- (0 1 0) Sr2AlGeP surface [P2_1/m], 12.7 Å film: HISS (remark: doubtful: it includes the strain energy of another functional's geometry) surface energy 0.91 J m-2
- (1 0 1) Sc2Cu2Sn surface [P4/mbm], 6.2 Å film: HSE12s (remark: doubtful: it includes the strain energy of another functional's geometry) surface energy 1.41 J m-2
- (1 0 0) Pb3Sn2S3Se2 surface [I4mm], 8.4 Å film: DFT-HSE06 surface energy 0.13 J m-2
- (0001) Ni2InGa2 surface [P-3m1], 9.7 Å film: r2SCAN+rVV10 surface energy 1.72 J m-2
- (0 1 0) Rb3LuF6 surface [C2/m], 6.6 Å film: rev-vdW-DF2 (remark: doubtful: it includes the strain energy of another functional's geometry) surface energy 0.32 J m-2
- (11-20) B2PSb surface [R3m], 8.6 Å film: PET-OMat-S (machine-learned potential) surface energy 1.01 J m-2
- (1 1 0) ZrPd2Ag surface [P4/mmm], 7.3 Å film: DFT-PBEsol surface energy 1.45 J m-2
- (0 1 0) Au3Sn2 surface [Fdd2], 7.0 Å film: MACE-MPA-0 (machine-learned potential) surface energy 0.41 J m-2
- (0 0 1) V8AlGe2 surface [C2/m], 11.2 Å film: MACE-MPA-0 (machine-learned potential) surface energy 2.22 J m-2
- (10-10) CaMgPt2Al2 surface [P-3m1], 7.6 Å film: MS-B86bl (remark: doubtful: it includes the strain energy of another functional's geometry) surface energy 1.60 J m-2
- (1 1 0) La8AgCu2 surface [C2/m], 14.8 Å film: r2SCAN+SOC (remark: doubtful: it includes the strain energy of another functional's geometry) surface energy 0.90 J m-2
- (1 0 0) InAl4P5 surface [I-4], 17.5 Å film: rMS-RPBEl (remark: doubtful: it includes the strain energy of another functional's geometry) surface energy 1.50 J m-2
- Ba2HgAsBi [Cmc21], (100) surface, 9.6 Å film: DFT-PBEsol surface energy 0.62 J m-2
- (1 0 0) Zr3SiO surface [Cmcm], 3.5 Å film: DFT-HSE06 (remark: doubtful: it includes the strain energy of another functional's geometry) surface energy 1.83 J m-2
- (1 1 0) Ir4Al surface [I4/m], 8.5 Å film: DFT-HSE06 (remark: doubtful: it includes the strain energy of another functional's geometry) surface energy 3.14 J m-2
- (1 0 0) Sc2S2Se surface [Immm], 11.1 Å film: rev-vdW-DF2 (remark: doubtful: it includes the strain energy of another functional's geometry) surface energy 1.08 J m-2
- (1 1 0) TiNb2V surface [F-43m], 9.0 Å film: AM05 (remark: doubtful: it includes the strain energy of another functional's geometry) surface energy 2.37 J m-2
- (1 0 0) In2BP3 surface [I-4m2], 7.5 Å film: PBEsol+D3 (remark: doubtful: it includes the strain energy of another functional's geometry) surface energy 0.79 J m-2
- (0 0 1) Ti3VC3 surface [Cmcm], 8.6 Å film: DFT (LDA) (remark: doubtful: it includes the strain energy of another functional's geometry) surface energy 2.11 J m-2
- (1 0 1) MgY8S4 surface [I4/m], 3.7 Å film: DFT-PBEsol surface energy 1.25 J m-2
- (0 1 0) NiGeP3 surface [Cc], 5.3 Å film: DFT-r2SCAN surface energy 0.96 J m-2
- (10-10) Ca2Pd6As3 surface [P-62m], 18.9 Å film: DFT-r2SCAN surface energy 0.91 J m-2
- (0 0 1) Na2Li2HfO4 surface [C2/m], 6.1 Å film: vdW-DF2 (remark: doubtful: it includes the strain energy of another functional's geometry) surface energy 0.57 J m-2
- Ti3Ru2 [P4/mmm], (101) surface, 11.9 Å film: SevenNet-l3i5 (machine-learned potential) surface energy 2.08 J m-2
- Zn2InAl2 [I4/mmm], (100) surface, 7.9 Å film: DFT (LDA) (remark: doubtful: it includes the strain energy of another functional's geometry) surface energy 0.99 J m-2
- CaY8 [I4/mmm], (110) surface, 7.5 Å film: DFT (LDA) (remark: doubtful: it includes the strain energy of another functional's geometry) surface energy 1.25 J m-2
- YNiP2 [I-4m2], (100) surface, 3.8 Å film: MACE-MPA-0 (machine-learned potential) surface energy 1.23 J m-2
- (0 1 0) RbCl2F surface [Cm], 4.6 Å film: DFT-r2SCAN surface energy 0.12 J m-2
- (0 1 0) MgHg4Te5 surface [R3m], 4.6 Å film: r2SCAN+D4 (remark: doubtful: it includes the strain energy of another functional's geometry) surface energy 0.23 J m-2
- Ag2In3 [C2/m], (110) surface, 9.0 Å film: optB88-vdW surface energy 0.56 J m-2
- (11-20) LaOH surface [R-3m], 6.0 Å film: MACE-MPA-0 (machine-learned potential) surface energy 0.88 J m-2
- (11-20) In3Ga2P4Sb surface [R3m], 6.2 Å film: vdW-DF3-opt2 (remark: doubtful: it includes the strain energy of another functional's geometry) surface energy 0.64 J m-2